Simulation summary

crystal, space group, case, functional, remark, result
monoclinic ZrO2, P21/c, "C on O's site next to Ga on Zr's site, charge 0, spin 1/2, on the O site with 3 Zr at a mean 2.09 Å, about C1 symmetry, nucleus: Zr with 7 O at 2.05 to 2.30 Å and 1 C at 2.76 Å, 2.76 Å from the atom with the most spin", DD-PBE0 on HSE06 geometries, this charge is never the stable one, ⁹¹Zr quadrupole coupling constant CQ -27.9 MHz; site spin magnetisation (Voronoi-cell integration) 0.043 electrons
ordered Hf0.5Zr0.5O2, Pc, "lanthanum–hydrogen complex (La_Zr–H_i), polar orthorhombic phase, Hf and Zr in alternate (001) planes, charge -1, spin 1/2, about C1 symmetry, nucleus: Zr with 7 O at 2.08 to 2.21 Å, 3.29 Å from the atom with the most spin", r2SCAN on HSE06 geometries, "not checked against measurements; this charge is never the stable one; the sign means little, as η is near 1", ⁹¹Zr quadrupole coupling constant CQ -11.5 MHz